Computed values

crystal, space group, theory, result
Sc2OSe2, Ibam, r²SCAN, Vzz at the Sc nucleus -2.71 ×10²¹ V/m²; quadrupole asymmetry parameter for scandium 0.67; magnitude of the Sc quadrupole coupling constant 14.4 MHz; highest ν_NQR(Sc) 2.95 MHz; Vzz at the O nucleus 0.91 ×10²¹ V/m²; quadrupole asymmetry parameter for oxygen 0.65
Rh2PdInB, P4/mmm, r²SCAN, Vzz at the In nucleus -2.96 ×10²¹ V/m²; quadrupole asymmetry parameter for indium 0.00; magnitude of the In quadrupole coupling constant 55.3 MHz; highest ν_NQR(In) 9.22 MHz; Vzz at the B nucleus 0.45 ×10²¹ V/m²; quadrupole asymmetry parameter for boron 0.00
La4GeS3, R-3m, r²SCAN+rVV10, Vzz at the Ge nucleus 1.28 ×10²¹ V/m²; quadrupole asymmetry parameter for germanium 0.00; magnitude of the Ge quadrupole coupling constant 6.07 MHz; highest ν_NQR(Ge) 1.01 MHz
Li2RaGeS4, I-42m, r²SCAN, Vzz at the Li nucleus 0.174 ×10²¹ V/m²; quadrupole asymmetry parameter for lithium 0.00; magnitude of the Li quadrupole coupling constant 0.168 MHz; highest ν_NQR(Li) 0.084 MHz; Vzz at the Ra nucleus -5.29 ×10²¹ V/m²; quadrupole asymmetry parameter for radium 0.00
Cs4LaAc3Se8, R-3m, r²SCAN+rVV10, Vzz at the La nucleus 4.17 ×10²¹ V/m²; quadrupole asymmetry parameter for lanthanum 0.00; magnitude of the La quadrupole coupling constant 20.8 MHz; highest ν_NQR(La) 4.45 MHz; Vzz at the Ac nucleus 11.7 ×10²¹ V/m²; quadrupole asymmetry parameter for actinium 0.18
LaRh2GeSb, P4/nmm, r²SCAN, Vzz at the La nucleus 1.57 ×10²¹ V/m²; quadrupole asymmetry parameter for lanthanum 0.00; magnitude of the La quadrupole coupling constant 7.82 MHz; highest ν_NQR(La) 1.67 MHz; Vzz at the Ge nucleus -6.63 ×10²¹ V/m²; quadrupole asymmetry parameter for germanium 0.00
CaCu9Zn2, I41/amd, r²SCAN, Vzz at the Ca nucleus 0.42 ×10²¹ V/m²; quadrupole asymmetry parameter for calcium 0.00; magnitude of the Ca quadrupole coupling constant 0.415 MHz; highest ν_NQR(Ca) 0.089 MHz; Vzz at the Zn nucleus -2.22 ×10²¹ V/m²; quadrupole asymmetry parameter for zinc 0.85
TlPrP2Se6, P21/c, r²SCAN+rVV10, Vzz at the Tl nucleus 6.40 ×10²¹ V/m²; quadrupole asymmetry parameter for thallium 0.40
Nb2Mn3Co, R-3m, r²SCAN, Vzz at the Nb nucleus -2.45 ×10²¹ V/m²; quadrupole asymmetry parameter for niobium 0.23; magnitude of the Nb quadrupole coupling constant 19.0 MHz; highest ν_NQR(Nb) 3.14 MHz; Vzz at the Mn nucleus -1.51 ×10²¹ V/m²; quadrupole asymmetry parameter for manganese 0.52
HfV4Mo, F-43m, r²SCAN, Vzz at the Hf nucleus 0.00 ×10²¹ V/m²; Vzz at the V nucleus 2.61 ×10²¹ V/m²; quadrupole asymmetry parameter for vanadium 0.00; magnitude of the V quadrupole coupling constant 3.29 MHz; highest ν_NQR(V) 0.704 MHz; Vzz at the Mo nucleus 0.00 ×10²¹ V/m²
Fr2SbF8, C2/m, r²SCAN, Vzz at the Fr nucleus -18.6 ×10²¹ V/m²; quadrupole asymmetry parameter for francium 0.40; Vzz at the Sb nucleus -3.14 ×10²¹ V/m²; quadrupole asymmetry parameter for antimony 0.26; magnitude of the Sb quadrupole coupling constant 41.2 MHz; highest ν_NQR(Sb) 12.2 MHz
CsPuVI6, P312, r²SCAN+U, Vzz at the Cs nucleus -4.26 ×10²¹ V/m²; quadrupole asymmetry parameter for cesium 0.07; magnitude of the Cs quadrupole coupling constant 0.354 MHz; highest ν_NQR(Cs) 0.076 MHz; Vzz at the V nucleus -0.195 ×10²¹ V/m²; quadrupole asymmetry parameter for vanadium 0.77